Calculated properties

We ran r2SCAN on Y₂Ru₃Ge₅ [Ibam] and found that its net magnetic moment is 0.00 μB per atom.
When CaCuGa [Imm2] is calculated with r2SCAN, the net magnetic moment is 0.00 μB per atom.
When Hf₂BeSi [Pmn2₁] is calculated with r2SCAN, the formation energy is -0.66 eV per atom.
When Si₄CH₃Cl [P3] is calculated with HSE06+D3, the net magnetic moment is 0.00 μB per atom.